Calculated properties

* Gd2Ba3O7 (I4/mmm): DFT-r2SCAN interband ε2 (3 eV) 0.20, interband ε2 (5 eV) 0.09
* AlPd2Ca2 (Immm): DFT-r2SCAN interband ε2 (3 eV) 4.7, interband ε2 (5 eV) 4.3
* Ga2Rh4CoFe (P4/mmm): DFT-r2SCAN interband ε2 (0.5 eV) 5.5, interband ε2 (0.75 eV) 14, interband ε2 (1 eV) 25, interband ε2 (1.25 eV) 28, interband ε2 (1.5 eV) 33, interband ε2 (2 eV) 24
* Al2Ag10Ca (Fmmm): DFT-r2SCAN interband ε2 (0.5 eV) 120, interband ε2 (0.75 eV) 74, interband ε2 (1 eV) 48, interband ε2 (1.25 eV) 31, interband ε2 (1.5 eV) 23, interband ε2 (2 eV) 11
* Mo2Nb2C3 (C2/m): DFT-r2SCAN interband ε2 (0.5 eV) 49, interband ε2 (0.75 eV) 40, interband ε2 (1 eV) 44, interband ε2 (1.25 eV) 40, interband ε2 (1.5 eV) 32, interband ε2 (2 eV) 27
* PtSr2P2 (C2/m): DFT-r2SCAN interband ε2 (3 eV) 7.5, interband ε2 (5 eV) 5.9
* Sc4SbTeSe2 (P2/m): DFT-r2SCAN interband ε2 (0.5 eV) 29, interband ε2 (0.75 eV) 11, interband ε2 (1 eV) 22, interband ε2 (1.25 eV) 12, interband ε2 (1.5 eV) 9.7, interband ε2 (2 eV) 7.2
* Au3CuLa2 (Pmm2): DFT-r2SCAN interband ε2 (0.5 eV) 60, interband ε2 (0.75 eV) 47, interband ε2 (1 eV) 38, interband ε2 (1.25 eV) 32, interband ε2 (1.5 eV) 20, interband ε2 (2 eV) 6.6
* Ir3PdSe8 (C2/m): r²SCAN+rVV10 interband ε2 (0.5 eV) 36, interband ε2 (0.75 eV) 36, interband ε2 (1 eV) 39, interband ε2 (1.25 eV) 26, interband ε2 (1.5 eV) 16, interband ε2 (2 eV) 12
* Sr2MgZn3Al4 (P-4m2): DFT-r2SCAN interband ε2 (3 eV) 14, interband ε2 (5 eV) 4.0
* Sn3Zn4Ba (P4/mmm): DFT-r2SCAN interband ε2 (3 eV) 22, interband ε2 (5 eV) 4.9
* PtCo2V2 (P4/mbm): DFT-r2SCAN interband ε2 (3 eV) 34, interband ε2 (5 eV) 7.7